Task: estimate the rVV10 result for CdSnSCl2 [#63].
Answer: lowest zone-centre optic mode frequency (negative when imaginary) 38.71 cm^-1

Task: estimate the PET-OMat-S (machine-learned potential) result for YTi2Ga2 [I4/mmm].
Answer: lowest zone-centre optic mode frequency (negative when imaginary) 118.8 cm^-1

Task: estimate the MACE-MPA-0 (machine-learned potential) result for La3RhPt2In3 [#189].
Answer: lowest zone-centre optic mode frequency (negative when imaginary) 67.25 cm^-1

Task: estimate the DFT (PBEsol) result for Ba2Hf3O8 [#12].
Answer: lowest zone-centre optic mode frequency (negative when imaginary) 85.53 cm^-1, one-third of the trace of the high-frequency dielectric tensor 3.909 and long-wavelength index of refraction (isotropic average) 1.977

Q: What does DFT (PBEsol) give for ordered In0.5Ga0.5Bi [#12]?
A: The lowest zone-centre optic mode frequency (negative when imaginary) is 26.06 cm^-1.

Task: estimate the DFT (PBEsol) result for Ti2RuNi2Al5 [P4/mmm].
Answer: lowest zone-centre optic mode frequency (negative when imaginary) 94.26 cm^-1

Task: estimate the PET-MAD-S 1.6 (machine-learned potential) result for Mg3Au2Zn2 [Cmmm].
Answer: lowest zone-centre optic mode frequency (negative when imaginary) 44.58 cm^-1

Q: What does DFT (PBEsol) give for TaMn2Si [#225]?
A: The lowest zone-centre optic mode frequency (negative when imaginary) is 228.3 cm^-1.